Computed values

Calculations on the N_{O}-Hᵢ associate in hexagonal lanthanum(III) oxide (space group P3̄m1, #164) (charge +1, spin 1/2, on the O site with 6 La at a mean 2.73 Å, about C1 symmetry) with PBEsol on HSE06 geometries (remark: this charge is never the stable one; another electronic state than HSE06's) yield a net spin on all the H atoms of 0.05 electrons, a net spin on all the La atoms of 0.03 electrons, a net spin on all the N atoms of 0.62 electrons and a net spin on all the O atoms of 0.30 electrons.
With HSE06 hybrid DFT, we obtain for the V_{P}-Hᵢ associate in ZB indium(III) phosphide (charge +1, spin 1/2, about Cs symmetry) (remark: this charge is never the stable one) a net spin on all the H atoms of 0.10 electrons, a net spin on all the In atoms of 0.58 electrons and a net spin on all the P atoms of 0.32 electrons.
With r2SCAN on HSE06 geometries, we obtain for the Zn_{Sn}-Hᵢ associate in tetragonal rutile stannic oxide (charge 0, spin 1/2, about C1 symmetry) a net spin on all the H atoms of 0.00 electrons, a net spin on all the O atoms of 1.02 electrons, a net spin on all the Sn atoms of -0.02 electrons and a net spin on all the Zn atoms of 0.00 electrons.